Calculated properties

1. monoclinic La$_{2}$AlSi in P2$_{1}$/m, (110) facet, 10.0 Å thick: r2SCAN surface energy γ 1.11 J m-2